Q: What does r2SCAN on HSE06 geometries give for Al on Zr's site next to Sc on Zr's site in monoclinic ZrO2 (P21/c) (charge -1, spin 1/2, about C1 symmetry, nucleus: Zr with 7 O at 2.05 to 2.30 Å, 4.76 Å from the atom with the most spin) (remark: this charge is never the stable one; the isotropic part is numerically unsure by about 3 MHz; the isotropic part lacks core polarization; in a test radical the isotropic part was over 25% off the all-electron value)?
A: The isotropic component of the ⁹¹Zr hyperfine tensor is -0.14 MHz.

Q: What does hybrid DFT (HSE06) give for the point defect Au<sub>Hf</sub> in HfZrO<sub>4</sub> (Pc) (polar orthorhombic phase, Hf and Zr in alternate (001) planes, charge -2, spin 1/2, about C1 symmetry, nucleus: Zr with 7 O at 2.05 to 2.23 Å, 3.44 Å from the atom with the most spin) (remark: hardly checked against measurements for such a metal; the isotropic part is numerically unsure by about 3 MHz; the isotropic part lacks core polarization)?
A: The isotropic component of the ⁹¹Zr hyperfine tensor is 2.81 MHz.